{"formula": "Na5(N3)Cl4", "sg": "R-3m", "xc": "DD-RSH-CAM", "calculated E_gap [eV]": 8.0}
{"formula": "AcPtSn", "sg": "P21/c", "xc": "r2SCAN+rVV10", "average volume per atom [Å^3/atom]": 27}
{"formula": "TaO(AsO4)", "sg": "#85", "xc": "DD-r2SCANH with spin-orbit coupling", "calculated E_gap [eV]": 6.5}
{"formula": "KLi5O3", "sg": "#11", "xc": "r2SCAN+rVV10", "ρ [g/cm³]": 2.21, "E_compound − E_competing phases [meV/atom]": 43, "cohesive energy per atom [eV per atom]": 3.78}
{"formula": "Bi2ScO4Br", "sg": "P4/mmm", "xc": "r2SCAN", "magnetization M [μB per atom]": 0.0}
{"formula": "Si with 35% Ge, doped with 10^20 cm⁻³ Ga, grown at 500 °C", "xc": "r2SCAN", "log10 hole carrier concentration (cm-3)": 20.00, "supersaturation in energy terms [eV]": 0.0407}
{"formula": "YTaC2", "sg": "#227", "case": "He interstitial defect (He_i)", "xc": "r2SCAN", "binding energy (BE) of one additional He atom [eV]": -2.87, "V(host + one He atom) − V(host) [Å3]": 4.0, "difference in total cell magnetic moment (with minus without one interstitial He atom) [μB]": 0.00}
{"formula": "MgNi4P2", "sg": "#136", "case": "(221) surface plane", "xc": "learned potential, on a structure that it relaxed and DFT didn't", "ΔE_H* (MLFF energy and relaxation, not DFT-relaxed) [eV]": -0.58, "adsorption energy of CH3 predicted by a machine-learned interatomic potential on its own optimized structure, with no DFT optimization [eV]": 0.18, "machine-learning force field (MLFF) ΔE_ads(H) − ΔE_ads(CH3) after MLFF relaxation with no DFT refinement [eV]": -0.77}
{"formula": "BaOsO5", "sg": "#8", "xc": "r2SCAN+rVV10", "magnetization M [μB per atom]": 0.0}
{"formula": "Cs2LiRhI6", "sg": "#164", "xc": "r2SCAN+rVV10", "ρ [g/cm³]": 5.01, "E_compound − E_competing phases [meV/atom]": 0, "cohesive energy per atom [eV per atom]": 2.91}
{"formula": "ZnBe2S3", "sg": "#44", "xc": "r2SCAN", "shear modulus μ [GPa]": 56, "E-modulus [GPa]": 138}
{"formula": "BiNpO", "sg": "P4/nmm", "xc": "r2SCAN", "magnetization M [μB per atom]": 0.0}